CdGe2O6Zn (C2/c, no. 15)
functional: PBEsol
lowest zone-centre optic mode frequency (negative when imaginary): 63.41 cm-1
direction-averaged optical dielectric constant: 3.824
zero-frequency electronic refractive index (directional average): 1.956